| Compound | Symmetry | Case | Functional | Electronic density of states near the Fermi level (within about 0.4 eV) [states/eV per atom] |
|---|---|---|---|---|
| InAuNiPd | #47 | neutral Au monovacancy (V(Au)), supercell of 32 atoms | DFT (PBEsol) | 0.539 |